According to r2SCAN+rVV10, Ta₆SeS₂ (No. 59) has a volume of 17.6 Å³ per atom.

According to DFT-r2SCAN, CsLiCa2Re2O10 (P4/nmm) has a volume of 16.9 Å³ per atom.

At the DFT-r2SCAN level, Ti₃ON₃ (No. 217) shows a volume of 10.7 Å³ per atom.

According to DFT-r2SCAN, BaAu₂GeS₄ (No. 23) has an electronic contribution to the dielectric constant from r2SCAN of 5.96.

According to DFT-r2SCAN, AgCuCdInS₄ (No. 82) has a magnetic moment per atom of 0.00 μB per atom.

At the DFT-HSE06 level, Ba₄SrH₄(CN₂)₃ (No. 32) shows a calculated direct gap Eg^dir of 3.50 eV and a calculated fundamental gap including spin–orbit effects of 3.50 eV.

According to DFT-r2SCAN, PdInSb (No. 64) has a D_calc of 8.69 g cm⁻³, an energy relative to the most stable decomposition products of 95 meV per atom, an E_coh of 3.36 eV atom⁻¹ and a total density of states (TDOS) at EF of 0.43 per eV per atom.

At the r2SCAN+rVV10 level, CaMgSeS (No. 160) shows an elastic shear modulus of 42 GPa and a Young's modulus of elasticity of 104 GPa.

According to r2SCAN+rVV10, Cs₂HgSnSe₄ (No. 15) has a bulk modulus B0 of 22 GPa.

At the r2SCANh level, Ho₃Ga₅ (No. 63) (remark: 4f moments left out) shows a magnetic moment per atom of 0.00 μB per atom.

At the DFT-r2SCAN level, Li2MgCdTe2Br2 (Pmc21) shows a heat of formation of -1.24 eV atom⁻¹.

According to DFT-r2SCAN, Rh₂AlPb (No. 123) has a D_calc of 11.40 g cm⁻³, an energy relative to the most stable decomposition products of 209 meV per atom, an E_coh of 4.78 eV atom⁻¹ and a total density of states (TDOS) at EF of 0.57 per eV per atom.